First-principles data

With HSE06 + spin-orbit coupling, we obtain for mobile electrons in Sn<sub>3</sub>SeS<sub>3</sub> (space group P2<sub>1</sub>/m) a maximum power factor divided by relaxation time at 300 K with a Seebeck coefficient magnitude of at least 100 μV/K of 2.7 ×10¹⁰ W/(m K² s). Calculations on valence-band holes in tellurium(IV) oxide (TeO<sub>2</sub>) (space group P-1) with HSE06 + spin-orbit coupling yield a (PF/τ)_max (300 K) of 17 ×10¹⁰ W/(m K² s), a (PF/τ)_max (600 K) of 21 ×10¹⁰ W/(m K² s) and a (PF/τ)_max (900 K) of 21 ×10¹⁰ W/(m K² s). With HSE06 + spin-orbit coupling, we obtain for valence-band holes in Sr<sub>2</sub>GaNbO<sub>6</sub> (space group I4/m) a (PF/τ)_max (300 K) of 29 ×10¹⁰ W/(m K² s), a (PF/τ)_max (600 K) of 60 ×10¹⁰ W/(m K² s) and a (PF/τ)_max (900 K) of 78 ×10¹⁰ W/(m K² s). With HSE06 + spin-orbit coupling, we obtain for conduction-band electrons in C5H8LiNO4 (space group P1, No. 1) (remark: The electrons are so heavy that they may hop rather than move in bands, which the calculation assumes) a (PF/τ)_max (300 K) of 5.7 ×10¹⁰ W/(m K² s), a (PF/τ)_max (600 K) of 6.8 ×10¹⁰ W/(m K² s) and a (PF/τ)_max (900 K) of 6.8 ×10¹⁰ W/(m K² s).